r2SCAN molecular dynamics predicts that the recoil ejection of N from the surface of clean TiN(100) (kick 25° from the outward normal at a random open azimuth to the N atom, which has 5 N-Ti bonds to the surface and is outermost, 0.71 nm² cell at 0 K, one trajectory after a recoil of 11.89 eV) has a N rise (t = 53.1 fs) of 3.51 Å and a N rise (t = 69.18 fs) of 4.05 Å.